According to optB88-vdW//r²SCAN+rVV10, (dimethylamino)dimethyl(octyl)silane adsorbed on clean W(110) surface (1.48 nm² surface unit cell) (remark: not checked against measurements; crowded by its periodic images) has a molecular adsorption energy (negative if bound) of -2.06 eV.
At the harmonic transition-state theory on rev-vdW-DF2 level, AlH(CH3)2Br* + ScBr2* -> Al(CH3)2Br* + ScHBr2* on Al/Sc-terminated Al3Sc (111) (remark: this method missed its lab check on barriers; the saddle is only one stage's, and another may be higher; the barrier may be too low, as DFT didn't follow the whole path; DFT didn't follow the whole path) shows a lg(k_f/s⁻¹) at 200 °C, site-normalised, unit coverages of 13.0, a lg(k_f/s⁻¹) at 300 °C, site-normalised, unit coverages of 13.1, a lg(k_f/s⁻¹) at 400 °C, site-normalised, unit coverages of 13.1 and a log10 of the reverse rate constant in s⁻¹ at 300 °C, per site at unit coverages of 11.7.